{"formula": "cubic intermetallic AgCd", "sg": "No. 227", "xc": "DFT-PBE", "lowest ω_opt(Γ) (< 0 if imaginary) [cm⁻¹]": 107.9}
{"formula": "ZrS2", "case": "sheet, +2% biaxial strain in its plane", "xc": "DFT (LDA)", "lowest ω_opt(Γ) (< 0 if imaginary) [cm⁻¹]": 157.7}
{"formula": "trigonal GaAl2PAs2", "sg": "No. 156", "case": "+2.25% biaxial strain parallel to (0001), zero out-of-plane strain", "xc": "DFT-PBE", "lowest ω_opt(Γ) (< 0 if imaginary) [cm⁻¹]": 69.40}
{"formula": "K2NCl", "sg": "P-6m2", "xc": "PET-MAD-S 1.6 (machine-learned potential)", "lowest ω_opt(Γ) (< 0 if imaginary) [cm⁻¹]": 48.20}
{"formula": "rhombohedral LaLuCO", "sg": "No. 160", "case": "-1.5% uniaxial strain parallel to [0001]", "xc": "SevenNet-0 (machine-learned potential)", "lowest ω_opt(Γ) (< 0 if imaginary) [cm⁻¹]": 78.21}
{"formula": "orthorhombic intermetallic Al3Co", "sg": "No. 44", "xc": "MACE-MPA-0 (machine-learned potential)", "lowest ω_opt(Γ) (< 0 if imaginary) [cm⁻¹]": 185.5}
{"formula": "indium(II) selenide", "case": "nanosheet, both in-plane lattice constants changed by +1%", "xc": "DFT-PBE", "lowest ω_opt(Γ) (< 0 if imaginary) [cm⁻¹]": 36.67}
{"formula": "NaPt3C", "sg": "P6/mmm", "xc": "SevenNet-0 (machine-learned potential)", "lowest ω_opt(Γ) (< 0 if imaginary) [cm⁻¹]": -141.8}
{"formula": "orthorhombic barium difluoride", "xc": "DFT-PBEsol", "lowest ω_opt(Γ) (< 0 if imaginary) [cm⁻¹]": 38.20, "mean clamped-ion dielectric constant": 2.628, "isotropically averaged refractive index n(λ → ∞)": 1.621, "experiment": "refractive index 1.518 (at 589 nm, 9-coordinate polymorph); BaF2 (Fm-3m): electronic permittivity 2.18"}
{"formula": "hexagonal Be3TlPBi2", "sg": "No. 187", "xc": "PET-MAD-S 1.6 (machine-learned potential)", "lowest ω_opt(Γ) (< 0 if imaginary) [cm⁻¹]": -236.0}
{"formula": "hexagonal intermetallic NbMoRh6", "sg": "No. 187", "xc": "SevenNet-0 (machine-learned potential)", "lowest ω_opt(Γ) (< 0 if imaginary) [cm⁻¹]": 34.30}
{"formula": "orthorhombic CuSb2Au", "sg": "No. 65", "xc": "DFT-PBE", "lowest ω_opt(Γ) (< 0 if imaginary) [cm⁻¹]": -38.72}